compound & case & method & remark & defect formation energy [eV] \\
\hline
Hf3TiSe8 & neutral Se vacancy (site 4 of 4) in a sheet, 36-atom cell, from the pure elements & WC & doubtful: it includes the strain energy of another functional's geometry & 2.80 \\